amorphous InGaZnO₄ surface with 6.9 OH nm⁻², etch step HCl(g) → Cl (held as an anion, near the surface but with no covalent bond to it) + H (on 1 O) (HCl splitting its H-Cl bond, starting over Ga and O), cell area 1.16 nm² by HSE06-D3(BJ)//r2SCAN+rVV10 (remark: not checked against measurements; one patch of a glass that a learned potential made; the surface is metastable, as it has a lower form) => product energy with respect to the separated reactants -1.10 eV
SiHCl₃(ads) → SiHCl₂(ads) + Cl(ads) on hexagonal MoSi₂(101̄1) (Si termination) by rev-vdW-DF2 (remark: not checked against measurements) => ΔE_r (each adsorbed species calculated separately) -0.79 eV
the reaction CH3NHCHCH2* → CH3NHCCH2* + H* on Ru(0001) by optB88-vdW//rev-vdW-DF2 (remark: not checked against measurements) => ΔE_r (each adsorbed species calculated separately) -0.28 eV
the reaction AlHI* → AlH* + I* on Al-terminated Al3Ta(110) by optB88-vdW//rev-vdW-DF2 (remark: this method puts whole depositions too far uphill) => ΔE_r (each adsorbed species calculated separately) 0.33 eV
the reaction NH* + O* → OH* + N* on Mo(111) by optB88-vdW//rev-vdW-DF2 (remark: not checked against measurements) => ΔE_r (each adsorbed species calculated separately) 0.23 eV
bare cobalt(0001), reaction AlMe2(OiPr) → AlCH3* + CH3* + C3H7O* (in which further bonds part too; AlMe2(OiPr) = isopropoxodimethylaluminium), supercell area of 0.84 nm² by rev-vdW-DF2//r2SCAN+rVV10 (remark: not checked against measurements; other bonds change too) => E(adsorbed products) − E(separated reactants) -1.71 eV
the reaction HCO* → CH* + O* on Al-terminated γ-TiAl(110) by optB88-vdW//rev-vdW-DF2 (remark: not checked against measurements) => ΔE_r (each adsorbed species calculated separately) -2.16 eV
a-HfO₂ with a surface OH coverage of 6.7 per nm², reaction MoCl5 → MoCl4* + Cl* at a full inhibitor layer of aniline (bound by aniline + OH* → C6H6N* + H2O; 4.2 per nm²), less one molecule per cell,, supercell area of 1.19 nm² by HSE06-D3(BJ)//r2SCAN+rVV10 (remark: not checked against measurements; in the adsorbed product the ligand only bridges to the surface; one patch of a glass that a learned potential made) => E(adsorbed products) − E(separated reactants) -1.53 eV
amorphous Si3N4 with 4.3 NH2 and 4.3 NH per nm², reaction N-H* + MoCl5 → N-MoCl4* + HCl at a full inhibitor layer of acetic acid (bound by AcOH + NH2* → C2H3O2* + NH3; 4.3 per nm²), less one molecule per cell,, 1.16 nm² cell by HSE06-D3(BJ)//r2SCAN+rVV10 (remark: not checked against measurements; its edge-sharing tetrahedra may be unusually reactive; one patch of a glass that a learned potential made; the slab has a lower form) => overall reaction energy, separated reactants to separated products -0.79 eV
reaction Rh(cod)(Cp)* + H* → Rh(cod)* + CpH* on Rh(111), cod: 1,5-cyclooctadiene by RPBE//rev-vdW-DF2 (remark: this method puts whole depositions too far uphill) => ΔE_r (each adsorbed species calculated separately) -0.90 eV
a-Al₂O₃ with a surface OH coverage of 7.2 per nm², reaction OH* + CF3COOH → O2CCF3* + H2O, supercell area of 1.11 nm² by HSE06-D3(BJ)//r2SCAN+rVV10 (remark: not checked against measurements; one patch of a glass that a learned potential made; the slab has a lower form) => E(adsorbed products) − E(separated reactants) -1.32 eV, overall reaction energy, separated reactants to separated products -0.04 eV, product desorption energy 1.28 eV
the reaction CH3CH2CH2C* → CH3CH2CHC* + H* on Ni(111) by r2SCAN+rVV10//rev-vdW-DF2 (remark: not checked against measurements) => ΔE_r (each adsorbed species calculated separately) -0.03 eV
GaN(101̄0) (clean surface), etch step SF4(g) → F (on 1 Ga) + SF3 (on 1 Ga and 1 N) (SF4 breaking its S-F bond), in-plane cell area of 0.99 nm² by HSE06-D3(BJ)//r2SCAN+rVV10 (remark: not checked against measurements) => energy of reaction (infinitely separated reactants to product) -2.22 eV
reaction CNH* → CN* + H* on Si-terminated ZrSi2(021) (axes c < a < b) by rev-vdW-DF2 (remark: not checked against measurements) => ΔE_r (each adsorbed species calculated separately) -0.47 eV
N(CH₃)₃(a) → CH₃N(CH₂)CH₃(a) + H(a) on Al₃Sc(111)-Al/Sc by r2SCAN+rVV10//rev-vdW-DF2 (remark: not checked against measurements) => ΔE_r (each adsorbed species calculated separately) -0.04 eV
clean Si(001)-2x1 with its in-plane lattice constant changed by +1.5%, reaction Ge (adatom) + Si (top layer) → Ge (top layer) + Si (adatom) (an adatom's exchange into the top layer), surface supercell of 2.44 nm² by RPBE//r2SCAN+rVV10 (remark: not checked against measurements; a bare dimer is flat rather than buckled in some state; on this stretched face a flat dimer may be lower) => reaction energy (negative = exothermic) 0.64 eV
reaction Pt(acac)* + H* → Pt* + Hacac* on Pt(111), Hacac: acetylacetone (enol), acac: acetylacetonate by RPBE//rev-vdW-DF2 (remark: this method puts whole depositions too far uphill) => ΔE_r (each adsorbed species calculated separately) 1.12 eV
amorphous Hf2Si2O5N2, reaction Si-N + NH3 → Si-NH2 + H-N of one molecule with one Si-N bond, at one 1.72 Å bond picked as typical, with the attacked Si bonded to 2 O and 2 N, and the leaving N to 3 Si at angles of 109° and 128° to the bond by rev-vdW-DF2 on r2SCAN+rVV10 geometries (remark: the same calculation in r2SCAN+rVV10 missed its lab check on reaction energies; a learned potential made the glass; other bonds change too; the search is unsure in glasses with a metal; the attacked bond doesn't fully break) => E(product) − E(empty glass) − E(free molecule) 1.50 eV
reaction CCCC* → 2 C2* on Ni-terminated δ-Ni2Si(100) (axes b < a < c) by RPBE//rev-vdW-DF2 (remark: not checked against measurements) => ΔE_r (each adsorbed species calculated separately) -0.18 eV
the reaction Ta(NH3)I3* → Ta(NH3)I2* + I* on N-terminated ε-TaN(10-11) by optB88-vdW//rev-vdW-DF2 (remark: this method puts whole depositions too far uphill) => ΔE_r (each adsorbed species calculated separately) -0.61 eV
reaction Al(C2H5)2(EtCp)* → Al(C2H5)2* + (EtCp)* on Al/Ir-terminated IrAl(110) by RPBE//rev-vdW-DF2 (remark: this method puts whole depositions too far uphill) => ΔE_r (each adsorbed species calculated separately) -0.19 eV
elementary step Zn(C₂H₅)F* + * → ZnF* + C₂H₅* on W(110) by rev-vdW-DF2 (remark: this method puts whole depositions too far uphill; an adsorbate has partly split) => ΔE_r (each adsorbed species calculated separately) -0.63 eV
model native oxide of Cu: Cu₂O(100), bridging OH coverage 5.6 per nm², reaction O-H* + Hf(NMe2)4 → O-Hf(NMe2)3* + HNMe2 (Hf(NMe2)4 = tetrakis(dimethylamido)hafnium) at a full inhibitor layer of bis(dimethylamino)dimethylsilane (bound by SiMe2(NMe2)2 + H* → SiC4H12N* + C2H7N; 1.4 per nm²), less one molecule per cell,, supercell area of 1.43 nm² by rev-vdW-DF2//r2SCAN+rVV10 (remark: not checked against measurements) => E(adsorbed products) − E(separated reactants) -1.92 eV
CHNH₂(a) → CNH₂(a) + H(a) on the Si-terminated (110) face of Mo₃Si by rev-vdW-DF2 (remark: not checked against measurements) => ΔE_r (each adsorbed species calculated separately) 0.57 eV